DFT results

When an isolated pair of neutral Na and As atoms (lowest electronic state found, classical scattering by the repulsive part of the potential, by centre-of-mass energy) is calculated with scalar-relativistic ωB97M-V (remark: not checked against measurements), the momentum-transfer cross section (at 100 eV) is 2.91 Å², the momentum-transfer cross section (at 300 eV) is 1.72 Å², the momentum-transfer cross section (at 1000 eV) is 0.838 Å² and the momentum-transfer cross section (at 3000 eV) is 0.381 Å².
When a free pair of neutral helium and gallium atoms (energy: CM frame, scattering: classical, potential: repulsive part, state: lowest found) is calculated with scalar-relativistic ωB97M-V (remark: not checked against measurements), the momentum-transfer cross section (at 100 eV) is 1.31 Å², the momentum-transfer cross section (at 300 eV) is 0.611 Å², the momentum-transfer cross section (at 1000 eV) is 0.234 Å² and the momentum-transfer cross section (at 3000 eV) is 0.0851 Å².
When an isolated pair of neutral V and Se atoms (lowest electronic state found, classical scattering by the repulsive part of the potential, by centre-of-mass energy) is calculated with scalar-relativistic LDA (remark: not checked against measurements), the momentum-transfer cross section (at 100 eV) is 3.78 Å², the momentum-transfer cross section (at 300 eV) is 2.33 Å², the momentum-transfer cross section (at 1000 eV) is 1.18 Å² and the momentum-transfer cross section (at 3000 eV) is 0.591 Å².
When a free pair of neutral silicon and molybdenum atoms (energy: CM frame, scattering: classical, potential: repulsive part, state: lowest found) is calculated with scalar-relativistic ωB97M-V (remark: not checked against measurements), the momentum-transfer cross section (at 100 eV) is 3.75 Å², the momentum-transfer cross section (at 300 eV) is 2.25 Å², the momentum-transfer cross section (at 1000 eV) is 1.10 Å² and the momentum-transfer cross section (at 3000 eV) is 0.525 Å².
When a free pair of neutral oxygen and technetium atoms (energy: CM frame, scattering: classical, potential: repulsive part, state: lowest found) is calculated with scalar-relativistic PBE0 (remark: not checked against measurements), the momentum-transfer cross section (at 100 eV) is 2.44 Å², the momentum-transfer cross section (at 300 eV) is 1.55 Å², the momentum-transfer cross section (at 1000 eV) is 0.802 Å² and the momentum-transfer cross section (at 3000 eV) is 0.363 Å².
When a free pair of neutral gallium and molybdenum atoms (energy: CM frame, scattering: classical, potential: repulsive part, state: lowest found) is calculated with scalar-relativistic PBE0 (remark: not checked against measurements), the momentum-transfer cross section (at 100 eV) is 4.27 Å², the momentum-transfer cross section (at 300 eV) is 2.64 Å², the momentum-transfer cross section (at 1000 eV) is 1.43 Å² and the momentum-transfer cross section (at 3000 eV) is 0.777 Å².
When a free pair of neutral cobalt and osmium atoms (energy: CM frame, scattering: classical, potential: repulsive part, state: lowest found) is calculated with scalar-relativistic PBE0 (remark: not checked against measurements), the momentum-transfer cross section (at 100 eV) is 3.96 Å², the momentum-transfer cross section (at 300 eV) is 2.65 Å², the momentum-transfer cross section (at 1000 eV) is 1.56 Å² and the momentum-transfer cross section (at 3000 eV) is 0.881 Å².
We ran scalar-relativistic MP2 on a free pair of neutral lithium and cadmium atoms (energy: CM frame, scattering: classical, potential: repulsive part, state: lowest found) (remark: not checked against measurements) and found that its momentum-transfer cross section (at 100 eV) is 2.12 Å², its momentum-transfer cross section (at 300 eV) is 1.09 Å², its momentum-transfer cross section (at 1000 eV) is 0.463 Å² and its momentum-transfer cross section (at 3000 eV) is 0.186 Å².
We ran scalar-relativistic PBE0 on an isolated pair of neutral As and Ta atoms (lowest electronic state found, classical scattering by the repulsive part of the potential, by centre-of-mass energy) (remark: not checked against measurements) and found that its momentum-transfer cross section (at 100 eV) is 4.68 Å², its momentum-transfer cross section (at 300 eV) is 2.99 Å², its momentum-transfer cross section (at 1000 eV) is 1.68 Å² and its momentum-transfer cross section (at 3000 eV) is 0.947 Å².
We ran scalar-relativistic Hartree-Fock on a free pair of neutral chlorine and ruthenium atoms (energy: CM frame, scattering: classical, potential: repulsive part, state: lowest found) (remark: not checked against measurements) and found that its momentum-transfer cross section (at 100 eV) is 3.82 Å², its momentum-transfer cross section (at 300 eV) is 2.38 Å², its momentum-transfer cross section (at 1000 eV) is 1.24 Å² and its momentum-transfer cross section (at 3000 eV) is 0.602 Å².
We ran scalar-relativistic r²SCAN on an isolated pair of neutral Ar and Ca atoms (lowest electronic state found, classical scattering by the repulsive part of the potential, by centre-of-mass energy) (remark: not checked against measurements) and found that its momentum-transfer cross section (at 100 eV) is 3.72 Å², its momentum-transfer cross section (at 300 eV) is 2.05 Å², its momentum-transfer cross section (at 1000 eV) is 0.931 Å² and its momentum-transfer cross section (at 3000 eV) is 0.404 Å².
We ran scalar-relativistic CCSD(T) on a free pair of neutral carbon and arsenic atoms (energy: CM frame, scattering: classical, potential: repulsive part, state: lowest found) (remark: not checked against measurements) and found that its momentum-transfer cross section (at 100 eV) is 2.28 Å², its momentum-transfer cross section (at 300 eV) is 1.25 Å², its momentum-transfer cross section (at 1000 eV) is 0.575 Å² and its momentum-transfer cross section (at 3000 eV) is 0.242 Å².
We ran scalar-relativistic CCSD(T) on a free pair of neutral neon and cadmium atoms (energy: CM frame, scattering: classical, potential: repulsive part, state: lowest found) (remark: not checked against measurements) and found that its momentum-transfer cross section (at 100 eV) is 3.45 Å², its momentum-transfer cross section (at 300 eV) is 1.99 Å², its momentum-transfer cross section (at 1000 eV) is 0.980 Å² and its momentum-transfer cross section (at 3000 eV) is 0.459 Å².
When a free pair of neutral sodium and osmium atoms (energy: CM frame, scattering: classical, potential: repulsive part, state: lowest found) is calculated with scalar-relativistic PBE0 (remark: not checked against measurements), the momentum-transfer cross section (at 100 eV) is 3.62 Å², the momentum-transfer cross section (at 300 eV) is 2.17 Å², the momentum-transfer cross section (at 1000 eV) is 1.11 Å² and the momentum-transfer cross section (at 3000 eV) is 0.560 Å².
We ran scalar-relativistic CCSD(T) on an isolated pair of neutral Cr and Zr atoms (lowest electronic state found, classical scattering by the repulsive part of the potential, by centre-of-mass energy) (remark: not checked against measurements; less sure, as one determinant describes the pair poorly) and found that its momentum-transfer cross section (at 100 eV) is 3.61 Å², its momentum-transfer cross section (at 300 eV) is 2.35 Å², its momentum-transfer cross section (at 1000 eV) is 1.33 Å² and its momentum-transfer cross section (at 3000 eV) is 0.673 Å².
When a free pair of neutral hydrogen and tungsten atoms (energy: CM frame, scattering: classical, potential: repulsive part, state: lowest found) is calculated with scalar-relativistic Hartree-Fock (remark: not checked against measurements), the momentum-transfer cross section (at 100 eV) is 1.21 Å², the momentum-transfer cross section (at 300 eV) is 0.584 Å², the momentum-transfer cross section (at 1000 eV) is 0.225 Å² and the momentum-transfer cross section (at 3000 eV) is 0.0833 Å².